DFT results

## trigonal PtIrBaO6 (No. 149)
DFT-HSE06 results
energy of formation: -1.14 eV per atom

## orthorhombic AlNi2Y2 (No. 71)
DFT-r2SCAN results
energy of formation: -0.54 eV per atom